harmonic transition-state theory on r2SCAN+rVV10//rev-vdW-DF2 run on cleavage of adsorbed BH2OC(CF3)(CHC(CF3)(O)) into surface-bound hexafluoroacetylacetonate and BH2 on the (0001) face of ruthenium, hfac: hexafluoroacetylacetonate (remark: the same calculation in rev-vdW-DF2 missed its lab check on barriers; a lower, chelated state may have been missed) finished: log10 of the forward rate constant in s⁻¹ at 200 °C = 5.4, log10 of the forward rate constant in s⁻¹ at 300 °C = 6.7, log10 of the forward rate constant in s⁻¹ at 400 °C = 7.7
r2SCAN ΔSCF on r2SCAN+rVV10 geometries run on (101) surface of α-cristobalite SiO2 with NH2 at a coverage of 4.9 nm⁻², O atom (bonded to N and Si of the surface) of reacted atomic O (turned into H2NO (with NH2 from the slab, on Si)), adsorbed at an areal density of 0.61/nm² (remark: its lab check passed, but had no case like this; one of several forms of this termination; the surface is metastable, as it has a lower form; other products may be lower) finished: O 1s binding energy (referenced to the vacuum level of the adsorbate-free surface, calibrated to one measured line) = 537.13 eV, oxygen 1s core-electron binding energy shift (ΔCEBE) from the same level in the substrate = 0.78 eV, initial-state contribution to the O 1s core-level shift relative to the substrate peak = 0.70 eV, ΔBE_final(O 1s) vs. substrate peak = 0.08 eV
r2SCAN on HSE06 geometries run on β-Si3N4 [P63/m], interstitial Rh, charge 0, spin 1/2, about C1 symmetry, nucleus: Si with 4 N at 1.73 to 1.75 Å, 2.72 Å from the atom with the most spin (remark: the isotropic part lacks core polarization) finished: Fermi-contact hyperfine coupling a for silicon-29 = 2.33 MHz, b(²⁹Si) (A∥ = a + 2b) = -0.48 MHz
r2SCAN+rVV10 run on a-InGaZnO4 terminated by OH at an areal density of 6.9 nm⁻², band of the O-H stretch of hydrogen-bonded OH bonded to Ga and In (one mode per cell) at the reacting site after the step O-SiH3* + H2O → O-SiH2(OH)* + H2 (earlier: SiH3(NiPr2) binds at O-H and loses NiPr2 as HNiPr2), cell area 1.2 nm² (remark: one small patch, and a learned potential made the glass; the product may have lower forms) finished: average length of the bonds undergoing the stretching vibration = 0.990 Å, axial component of the bond's Cartesian interatomic force constant = 36.8 eV/Å², H···O H-bond distance = 1.73 Å
DFT (r2SCAN) run on amorphous HfO2, OH-terminated at 6.7 per nm², one impact of a neutral 25 eV Ar atom, perpendicular impact, aimed 1.81 Å laterally from a H atom 0.8 Å beneath the top and 1.95 Å from an O atom 1.2 Å beneath the top, 0 K slab, at the instant of greatest force on the projectile (remark: not checked against measurements; one trajectory, not a mean; a learned potential made the glass) finished: potential energy referenced to the undisturbed surface and a distant projectile = 13.31 eV
hybrid DFT (HSE06) run on alpha-Al2O3 [R-3c], Nb on Al's site, charge +1, spin 1/2, about C1 symmetry, nucleus: Al with 6 O at 1.84 to 1.99 Å, 3.54 Å from the atom with the most spin (remark: the isotropic part lacks core polarization) finished: a_iso(²⁷Al) = 19.4 MHz, b(²⁷Al) = (A_∥ − A_iso)/2 = 1.54 MHz
r2SCAN on HSE06 geometries run on 4H-SiC, Cl–Ti defect pair (Cl_C–Ti_Si), 4H polytype, +1 charge state, spin-1, both on k sites (C and Si), roughly Cs symmetry (remark: the ground state is unsure) finished: total spin population on the C atoms = 0.37 electrons, total spin population on the Cl atoms = 0.06 electrons, total spin population on the Si atoms = 0.88 electrons, total spin population on the Ti atoms = 0.70 electrons
DFT-PBEsol run on Ti diffusion along the coincidence interface of Ru(0001) with Si-terminated 3C-SiC(111), lattices matched 4:3 by surface cells, in-plane rotation 30°, SiC lattice strained to fit by 1.4% and 1.4% (remark: the same calculation in r2SCAN missed its lab check; an idealized interface) finished: total activation energy for diffusion along [2-1-10] = 4.70 eV, total activation energy for diffusion along [01-10] = 4.70 eV, activation energy in the easiest direction minus the bulk value = -0.63 eV, difference between grain-boundary and bulk activation energies plus segregation energy (lowest-barrier direction) = -1.58 eV
DFT (r2SCAN) run on tetragonal MgF2, Au at the Mg position (Au_Mg) finished: QTAIM charge of the Au atom with the defect in the +2 charge state = 1.93 e, QTAIM charge of the Au atom with the defect in the +1 charge state = 1.66 e, QTAIM charge of the Au atom with the defect in the 0 charge state = 1.24 e, QTAIM charge of the Au atom with the defect in the -1 charge state = 0.67 e, QTAIM charge of the Au atom with the defect in the -3 charge state = -0.74 e
DFT (r2SCAN) run on MoP [P-6m2], Ir at the Mo position (Ir_Mo), Δμ_i ≤ 0 and vacancy E_f ≥ 0 as the only bounds on the rich limits, no limits from other compounds (remark: not checked against measurements) finished: Ir impurity formation energy in the Mo-rich limit, referenced to bulk Ir = 1.68 eV, Ir impurity formation energy in the P-rich limit, referenced to bulk Ir = 0.26 eV
r2SCAN+rVV10 run on isolated Cu adatom on 2 ML of pseudomorphic Co on Rh(111) (remark: this method missed its lab check on metal adatoms; a lower site may have been missed; the adatom is metastable, as it's lower once it enters or rearranges the surface; the added element's arrangement is assumed) finished: adsorption energy relative to the free atom (negative = bound) = -3.431 eV
ωB97M-V//ωB97X-D3(BJ) run on gas-phase dissociative ionization e⁻ + MnCp(CO)2(PH3) → MnCp(CO)2 + PH3⁺ + 2 e⁻ (remark: not checked against measurements; the double hybrid and the other functionals disagree; a ground state's spin is unsure) finished: minimum energy thermochemically required for the reaction at 0 K = 11.20 eV
r2SCAN+rVV10//rev-vdW-DF2 run on the reaction CH2CHNCH* → CHCHNCH* + H* on Al-terminated NiAl(100) (remark: not checked against measurements) finished: ΔE_r (each adsorbed species calculated separately) = -0.30 eV
a mean-field microkinetic model on rev-vdW-DF2 (worse than guessing on published processes) run on thermal ALD of Ni on Ni(111) from Ni(tmeda)Cl2, then Zn(C2H5)2, doses: 10 Pa for 2 s then 100 Pa for 10 s, with 5 s purges, tmeda: tetramethylethylenediamine (remark: this model missed its lab check; the model has no sink for the precursor's carbon, so any that stays limits growth; no growth of Ni, with solid C favoured; that may be false, as this functional puts deposition too far uphill) finished: net number of Ni atoms deposited per unit area per cycle at 200 °C = 0.040 atoms/nm²
binary-encounter-Bethe (BEB) theory on G0W0 levels//ωB97X-D3(BJ) run on gaseous OsI4, name: osmium tetraiodide (remark: not checked against measurements) finished: peak total electron-impact ionisation cross-section = 29.1 Å², position of the maximum in the electron ionisation cross-section = 54 eV
optB86b-vdW on r2SCAN geometries run on TiTaN2 [I4_1/amd], In at the Ta position (In_Ta), chemically ordered alloy (remark: not checked against measurements) finished: solution energy of In relative to bulk In and bulk Ta = 4.23 eV
r2SCAN+rVV10 run on a bilayer of WSSe (S-W-Se from the bottom) on WSSe (Se-W-S from the bottom) sliding from AbA BcB to AbA CaC stacking, at +2% biaxial strain, sites lettered from the bottom, anions in capitals (remark: this method missed its lab check) finished: shear domain wall thickness in the FK model = 4.03 nm
DFT (r2SCAN) run on a-In-Zn-O (cation ratio In:Zn = 2:1), O atom (bonded to 3 In; to 4 In without the defect; 2.61 Å from the defect) at an O vacancy (charge +2; the missing O was bonded to 4 In; nearest metals In at 2.3 Å, In at 2.4 Å, In at 2.5 Å, In at 2.8 Å and Zn at 3.4 Å) (remark: such values missed their lab check; a learned potential made the glass) finished: nuclear quadrupole coupling constant C_Q of ¹⁷O = 4.13 MHz, quadrupolar asymmetry parameter η_Q = 0.39
HISS run on a Si dangling bond (backed by two Si and one O) with added H near the interface of Hf0.5Zr0.5O2/SiO2 on Si(001), 0.6 Å into the Si from interface 1, the upper (001) face of Si against SiO2 (remark: one site in one model; a lower structure may be missing; the same calculation in HSE06 missed its lab check) finished: reaction energy ΔE for passivation with a reservoir of H2 molecules (Fermi level in the middle of the silicon band gap, negative when exothermic) = -1.33 eV
RPBE//r2SCAN+rVV10 run on (111)-oriented silicon in which every top surface atom carries one H atom, etch step (*Si)2SiI2 → the surface without it + SiI2(g) (SiI2 leaving; once the site has reacted with 1 HI), 1.15 nm² surface cell (remark: r2SCAN+rVV10 missed its lab check on barriers; the saddle may be that of another motion) finished: E_a = 1.74 eV, overall energy barrier (largest increase from any state to a subsequent one, including desorption) = 1.78 eV
r2SCAN ΔSCF on HSE06 geometries run on monoclinic HfO2(001) film on an amorphous SiO2 substrate, Hf atom (bonded to 5 O at 1.96 to 2.17 Å; 1.9 Å from the defect's centre; 1.7 Å into the monoclinic HfO2 from the interface) at an O vacancy (charge +1; spin moment 1 μB; 0.8 Å into the monoclinic HfO2 from the interface) in a stack (remark: atoms' shifts narrowly missed their lab check; one small model of the interface; the mean of any spin-split line; the frozen core made Hf's shifts 21% too large in test molecules) finished: Hf 4f BE shift vs. the mean BE inside defect-free m-HfO2 = 0.22 eV
LAK on r2SCAN geometries run on amorphous In-Ga-Zn oxide (In:Ga:Zn = 1:1:4), Ga atom (bonded to 4 O; 3.60 Å from the defect) at an O vacancy (charge +2; the missing O was bonded to 2 In and 2 Zn; nearest metals Zn at 2.2 Å, Zn at 2.2 Å, Ga at 2.7 Å, In at 2.8 Å and In at 2.9 Å) (remark: such values missed their lab check; a learned potential made the glass) finished: ⁷¹Ga quadrupole coupling C_Q (eQV_zz/h) = -28.2 MHz
ωB97X-D3(BJ) run on first-order saddle point along the gas-phase silylation pathway from ReF6 + Si2Cl6 to Re(SiCl3)F5 + SiCl3F, doublet PES finished: forming Si–F bond length = 1.71 Å, forming-bond Si-F Mayer BO = 0.75
rev-vdW-DF2 run on reaction Ni(tmeda)Cl2* → NiCl2* + tmeda* on Ni/Si-terminated NiSi(111) precovered with 3.9 I per nm², 1.54 nm² cell, tmeda: tetramethylethylenediamine (remark: this method missed its lab check on clean surfaces' barriers; the path may rise further; any barrier to entering the layer is left out; only an estimate, as no saddle converged) finished: E_a,app (from the gas-phase reactant) = -1.27 eV
HSE06 (relaxed in HSE06) run on interstitial oxygen in amorphous indium gallium zinc oxide (In:Ga:Zn = 4:1:1), site mean (remark: a learned potential made the glass; not checked against measurements, and a related check on crystals missed) finished: (-/2-) level relative to the valence band maximum = 1.15 eV
DFT (r2SCAN) run on KTaO3 [Pm-3m], cubic perovskite phase, pure shear stress on the (001) plane in the [110] direction (remark: this method missed its lab check; in r2SCAN an instability sets in before the peak) finished: ideal shear strength (ISS) taken as the first peak in true stress = 39.7 GPa, ratio of ideal shear strength to shear modulus = 0.370
PBEsol on HSE06 geometries run on amorphous In3GaZn2O8 with an amorphous Al2O3 overlayer, O vacancy with added 2 H (charge +4; 6.8 Å into the amorphous In3GaZn2O8 from the interface; nearest its centre are O at 1.4 Å, In at 2.0 Å and In at 2.0 Å) in a stack (remark: atoms' shifts narrowly missed their lab check; one small model of the interface; includes a wider rearrangement of the stack; an unsure alignment; the passivant doesn't stay bonded at the defect; the defect has rebonded away from its first site) finished: initial-state contribution to the defect-induced O 1s binding-energy shift of an atom 1.4 Å from the defect's center = 1.70 eV, defect-induced chemical shift of the indium 3d binding energy (initial state, one atom, lower-valued of 2 environments at 2.0 Å from the defect centre) = 0.89 eV, defect-induced initial-state In 3d binding-energy shift for one atom 2.0 Å from the defect center (higher-valued of 2 site types at that distance) = 0.99 eV, initial-state contribution to the defect-induced O 1s binding-energy shift of an atom 2.1 Å from the defect's center = 1.04 eV, initial-state contribution to the defect-induced O 1s binding-energy shift of an atom 2.4 Å from the defect's center = 1.91 eV, initial-state contribution to the defect-induced In 3d binding-energy shift of an atom 2.5 Å from the defect's center = 1.19 eV
TASK run on a Si vacancy near the interface of SiO2 on Si(111), 7.8 Å into the Si from interface 2, at a site bonded to 4 Si (remark: one site in one model; one charge is only metastable; a nearby site is lower; a lower state of another sort isn't counted; the same calculation in HSE06 missed its lab check) finished: defect level (+1/0) above E_V of silicon = -0.23 eV
rev-vdW-DF2 run on Sn_3 cluster on monolayer WS2, lowest total energy among the structures sampled, no cluster-surface reaction (remark: the same calculation in r2SCAN+rVV10 missed its lab check; the program warned about an electronic state) finished: per-atom atomization energy of the supported cluster, to free atoms and the bare surface = 2.23 eV
hybrid DFT (HSE06) run on interstitial oxygen near the 4H-SiC(11-20)/SiO2 interface, 1.4 Å into the 4H-SiC from interface 1, bonded to 2 Si at charge +2, bonded to 3 Si at charge -2 (remark: one site in one model; one charge is only metastable; includes a wider rearrangement of the stack; the defect moves or rebonds away from this site; this method missed its lab check; includes rebonding) finished: fixed-geometry -1 → 0 level above the valence-band edge of 4H-SiC = 1.84 eV, relaxation energy after the vertical transition from charge -1 to 0 = 1.90 eV, offset ΔQ of the potential energy minima in the configuration coordinate diagram, 0/-1 = 5.4 amu^½ Å
r2SCAN ΔSCF on r2SCAN+rVV10 geometries run on pristine TiN(100), C atom (in CO; bonded to O, and to Ti of the surface) of the adsorbed product of the step CoCp(CO)2 → Co(C5H5)(CO)* + CO*, adsorbed at an areal density of 0.86/nm² (remark: not checked against measurements; the product may have lower forms) finished: C 1s binding energy shift vs. C bound to O and Co in gaseous CpCo(CO)2 (adsorbate-free surface's work function added) = -4.21 eV, initial-state part of the C 1s shift (relative to C bonded to O and Co in gaseous CoCp(CO)2, after adding the adsorbate-free surface's work function) = -0.62 eV, final-state (screening) part of the C 1s shift (relative to C bonded to O and Co in gaseous CoCp(CO)2, after adding the adsorbate-free surface's work function) = -3.59 eV
DFT (r2SCAN) run on ordered Hf0.5Zr0.5O2 [Pc], Mg–W defect pair (Mg_Hf–W_Hf), alloy with ordered site occupancies, energetically preferred defect structure taken separately for each charge (remark: the supercell may bias an open shell's anisotropy; not checked against measurements) finished: change in formation energy per unit tensile biaxial strain in the (001) plane for charge state -2 with the Fermi level at the valence band maximum = 28 meV/%, ∂E_form/∂ε for [100] uniaxial loading with free lateral relaxation, tensile strain positive, charge -2, Fermi energy at the VBM = 54 meV/%